Simulation summary

Within DFT-PBE, the (112̄0) surface plane of Al₄As₃Sb (space group R3m, #160) (10.4 Å film) is found to have an electron affinity (EA) of 4.45 eV.